Zn3Pd2Ce (#191) was studied in r²SCAN, where its formation enthalpy equals -0.61 eV atom⁻¹.
Ga2BaO4 (#173) was studied in r2SCANh, where its formation enthalpy equals -2.47 eV atom⁻¹.